Computed values

Within r2SCAN+rVV10, SrAt₂ (P-3m1) is found to have an energy of exfoliation of 10.5 meV/Å², an E_exf of 70 meV per atom and a single-layer ionisation potential of 6.63 eV.
VHfS₄ (C2/m) was studied in r2SCAN+rVV10, where its energy of exfoliation equals 20.6 meV/Å², its E_exf equals 71 meV per atom, its exfoliation energy E_exf referenced to a more stable stacking sequence equals 21.2 meV/Å², its N(E_F) of the monolayer equals 0.23 per eV per atom and its VB–CB overlap (monolayer) equals 0.38 eV.
YOBr (P4/nmm) was studied in r2SCAN+rVV10, where its energy of exfoliation equals 17.7 meV/Å², its E_exf equals 43 meV per atom, its single-layer ionisation potential equals 7.57 eV, its electron affinity (EA) of a single layer equals 2.25 eV and its layer thickness between outermost atomic planes equals 5.57 angstrom.
Within r2SCAN+rVV10, ScPSe₂S₂ (P-1) is found to have an energy of exfoliation of 14.4 meV/Å², an E_exf of 51 meV per atom, a single-layer ionisation potential of 6.44 eV and an electron affinity (EA) of a single layer of 4.66 eV.
Within r2SCAN+rVV10, AgSbCl₆ (C2/m) is found to have an energy of exfoliation of 13.2 meV/Å², an E_exf of 63 meV per atom and a single-layer ionisation potential of 6.97 eV.
Within r2SCAN+rVV10, Nb3SeI3Br3Cl (P3m1) is found to have an energy of exfoliation of 16.1 meV/Å², an E_exf of 68 meV per atom and a vacuum level difference between the two sides of the monolayer of 0.31 eV.
IrSr₃Ba (Pmn2₁) was studied in r2SCAN+rVV10, where its energy of exfoliation equals 41.6 meV/Å², its E_exf equals 252 meV per atom, its N(E_F) of the monolayer equals 0.84 per eV per atom, its work function W of the 2D sheet equals 2.47 eV and its layer thickness between outermost atomic planes equals 4.94 angstrom.
CuTe₂Cl (P2₁/c) was studied in r2SCAN+rVV10, where its energy of exfoliation equals 21.3 meV/Å², its E_exf equals 108 meV per atom and its single-layer ionisation potential equals 5.21 eV.
ordered Ta₀.₂₅Nb₀.₇₅S₂ (R-3m) was studied in r2SCAN+rVV10, where its energy of exfoliation equals 21.9 meV/Å², its E_exf equals 72 meV per atom, its exfoliation energy E_exf referenced to a more stable stacking sequence equals 24.0 meV/Å², its N(E_F) of the monolayer equals 0.60 per eV per atom and its work function W of the 2D sheet equals 5.38 eV.
Within r2SCAN+rVV10, Mn₂AsTe₂ (R-3m) is found to have an energy of exfoliation of 24.3 meV/Å², an E_exf of 61 meV per atom, a N(E_F) of the monolayer of 0.38 per eV per atom, a work function W of the 2D sheet of 5.20 eV and a net magnetic moment of the monolayer of 7.21 μB per formula unit.
Within r2SCAN+rVV10, GaSr₂ (C2/m) is found to have an energy of exfoliation of 52.5 meV/Å², an E_exf of 256 meV per atom, a N(E_F) of the monolayer of 0.72 per eV per atom, a work function W of the 2D sheet of 2.84 eV and a layer thickness between outermost atomic planes of 5.14 angstrom.
Within r2SCAN+rVV10, ScCe₂I₆ (C2/m) is found to have an energy of exfoliation of 12.2 meV/Å², an E_exf of 63 meV per atom and a single-layer ionisation potential of 3.89 eV.
Within r2SCAN+rVV10, NbTe₂ (P6₃/mmc) (layer: kind 1 of 2) is found to have an energy of exfoliation of 23.6 meV/Å², an E_exf of 94 meV per atom, a N(E_F) of the monolayer of 0.49 per eV per atom, a work function W of the 2D sheet of 4.69 eV and a net magnetic moment of the monolayer of 0.47 μB per formula unit.
PaCu₂NaCl₈ (P-1) was studied in r2SCAN+rVV10, where its energy of exfoliation equals 11.6 meV/Å², its E_exf equals 54 meV per atom and its single-layer ionisation potential equals 6.04 eV.
Within r2SCAN+rVV10, C₄H₅EuN₂O₇S (P2₁/c) is found to have an energy of exfoliation of 53.6 meV/Å², an E_exf of 53 meV per atom, an exfoliation energy E_exf with the layer frozen at its bulk geometry of 66.2 meV/Å² and a single-layer ionisation potential of 4.56 eV.
Cu₂CeCl₆ (R3) was studied in r2SCAN+rVV10, where its energy of exfoliation equals 14.8 meV/Å², its E_exf equals 59 meV per atom, its single-layer ionisation potential equals 6.54 eV, its electron affinity (EA) of a single layer equals 5.93 eV and its layer thickness between outermost atomic planes equals 3.17 angstrom.
Within r2SCAN+rVV10, Pa2SCl8 (C2/m) is found to have an energy of exfoliation of 5.1 meV/Å², an E_exf of 26 meV per atom and an exfoliation energy E_exf referenced to a more stable stacking sequence of 8.5 meV/Å².
Ta₄PdCo₂Se₁₂ (C2/m) was studied in r2SCAN+rVV10, where its energy of exfoliation equals 22.1 meV/Å², its E_exf equals 72 meV per atom, its work function W of the 2D sheet equals 5.36 eV, its layer thickness between outermost atomic planes equals 5.26 angstrom and its bulk interlayer spacing equals 6.56 angstrom.
Within r2SCAN+rVV10, VTe₂ (P6₃/mmc) is found to have an energy of exfoliation of 20.4 meV/Å², an E_exf of 79 meV per atom and a single-layer ionisation potential of 5.32 eV.
BiHgSb (I4mm) was studied in r2SCAN+rVV10, where its energy of exfoliation equals 46.7 meV/Å², its E_exf equals 156 meV per atom, its exfoliation energy E_exf referenced to a more stable stacking sequence equals 50.8 meV/Å², its N(E_F) of the monolayer equals 0.51 per eV per atom and its vacuum level difference between the two sides of the monolayer equals 0.24 eV.
Bi₃S₄ (R-3m) was studied in r2SCAN+rVV10, where its energy of exfoliation equals 18.4 meV/Å², its E_exf equals 40 meV per atom, its N(E_F) of the monolayer equals 0.28 per eV per atom, its work function W of the 2D sheet equals 4.83 eV and its layer thickness between outermost atomic planes equals 9.49 angstrom.
BiNaGeS₃ (P2₁/m) was studied in r2SCAN+rVV10, where its energy of exfoliation equals 30.6 meV/Å², its E_exf equals 71 meV per atom and its single-layer ionisation potential equals 5.30 eV.
MnSbSe4 (P2/m) was studied in r2SCAN+rVV10, where its energy of exfoliation equals 20.4 meV/Å², its E_exf equals 82 meV per atom, its N(E_F) of the monolayer equals 0.44 per eV per atom, its work function W of the 2D sheet equals 5.32 eV and its net magnetic moment of the monolayer equals 2.75 μB per formula unit.
Within r2SCAN+U+rVV10, V₃TeI₄Br₃ (P1) is found to have an energy of exfoliation of 13.8 meV/Å², an E_exf of 66 meV per atom and a single-layer ionisation potential of 6.03 eV.
TiTe2 (P63mc) was studied in r2SCAN+rVV10, where its energy of exfoliation equals 20.8 meV/Å², its E_exf equals 86 meV per atom, its N(E_F) of the monolayer equals 0.44 per eV per atom, its work function W of the 2D sheet equals 4.95 eV and its layer thickness between outermost atomic planes equals 3.43 angstrom.
Within r2SCAN+rVV10, SiAs₂ (C2/m) is found to have an energy of exfoliation of 18.4 meV/Å², an E_exf of 77 meV per atom, a single-layer ionisation potential of 5.48 eV and an electron affinity (EA) of a single layer of 4.14 eV.
Within r2SCAN+rVV10, Au₂MgHF₁₁ (P2₁/c) is found to have an energy of exfoliation of 16.2 meV/Å², an E_exf of 29 meV per atom, an exfoliation energy E_exf with the layer frozen at its bulk geometry of 54.4 meV/Å² and a single-layer ionisation potential of 9.94 eV.
Within r2SCAN+rVV10, La2SiAt2 (P-3m1) is found to have an energy of exfoliation of 13.8 meV/Å², an E_exf of 48 meV per atom and an exfoliation energy E_exf referenced to a more stable stacking sequence of 14.3 meV/Å².
IrPSeS₃ (C2/m) was studied in r2SCAN+rVV10, where its energy of exfoliation equals 18.4 meV/Å², its E_exf equals 65 meV per atom and its single-layer ionisation potential equals 5.94 eV.
PbSnBr4 (C2/m) was studied in r2SCAN+rVV10, where its energy of exfoliation equals 10.9 meV/Å², its E_exf equals 60 meV per atom and its exfoliation energy E_exf referenced to a more stable stacking sequence equals 11.1 meV/Å².
Within r2SCAN+rVV10, PtBa₃ (Cmcm) is found to have an energy of exfoliation of 44.0 meV/Å², an E_exf of 259 meV per atom, a N(E_F) of the monolayer of 0.67 per eV per atom, a work function W of the 2D sheet of 2.63 eV and a layer thickness between outermost atomic planes of 4.58 angstrom.
Within r2SCAN+rVV10, URbOBr₄ (C2/m) is found to have an energy of exfoliation of 12.5 meV/Å², an E_exf of 60 meV per atom and a single-layer ionisation potential of 6.97 eV.